Calculated properties

When a surface Ta atom (bonded to 10 Ta, and to 2 C and 2 O of the adsorbate; level with the adsorbate-free surface's top heavy atom; one of 2 alike) beside intact adsorbed Mo(CO)6 on clean (110) surface of tantalum (coverage 0.81 per nm²) is calculated with RPBE ΔSCF on r²SCAN+rVV10 geometries (remark: its lab check passed, but had no case like this), the Ta 4f7/2 BE (vs. EF, one-point calibration to experiment) is 22.34 eV and the Ta 4f7/2 binding energy shift relative to the substrate peak is 0.77 eV. We ran PBEsol ΔSCF on r²SCAN+rVV10 geometries on a Ta atom (bonded to 5 N, and to N of the surface) of intact adsorbed Ta(NMe2)5 on distorted cubic TaN(100) without adsorbates (coverage 0.65 per nm²) (remark: its lab check passed, but had no case like this; the thin slab distorts; the surface is metastable, as it has a lower form; partly dissociated, with a bond stretched by over 18%; the slab is probably too thin, so it may be 0.4 eV off; its calibration, in a metal, may not carry over; less sure for a transition metal in a compound) and found that its Ta 4f7/2 BE (vs. EF, one-point calibration to experiment) is 24.16 eV.